DFT results

Crystal	Symmetry	System	Theory	E_surf [J m-2]
orthorhombic ScAlN2(010) surface	Pmmn, No. 59	6.5 Å slab	PBEsol	1.2